At the PBE level, Zr2Ti2NbN5 (Immm) shows a calculated band gap of 0.00 eV.

According to HSE06, Ga2ScIn3Cu6O12 (No. 162) has a calculated band gap of 1.99 eV.

At the PBEsol level, TaSc3O7 (No. 20) shows a calculated band gap of 3.38 eV.

According to PBE0@PBE, AlGaN2 (No. 8) has a calculated band gap of 4.68 eV.

According to HSE06@PBE, the (110) facet of MgSrSe2 (No. 123) (11.8-Å-thick slab) has a calculated band gap of 2.01 eV.

At the HSE06 level, the (001) surface of SrNiO2 (Cmcm) (7.4 Å film) shows a calculated band gap of 2.60 eV.

According to LDA, ZnF2 (Fm-3m) has a calculated band gap of 3.30 eV. In experiments on ZnF2 (P42/mnm), the band gap is 7.0 eV.

At the PBEsol level, the (001) facet of VHfO4 (No. 4) (5.0-Å-thick slab) shows a calculated band gap of 0.00 eV.